Simulation summary

* SnIrS3 in P2_1/m: r²SCAN+rVV10 enthalpy of formation -0.43 eV atom⁻¹
* Fe6ZnAl in Amm2: DFT (r2SCAN) enthalpy of formation -0.07 eV atom⁻¹